{"compound": "orthorhombic MgGaF5", "space_group": "C2221, No. 20", "method": "r²SCAN", "remark": "signs depend on the cell's orientation", "r52 [pm/V]": 0.56, "r63 [pm/V]": 0.30, "r41 [pm/V]": -0.16}
{"compound": "CaLa2B10O19", "space_group": "C2", "method": "r²SCAN", "remark": "signs depend on the cell's orientation", "r63 [pm/V]": 0.14, "r41 [pm/V]": 0.12}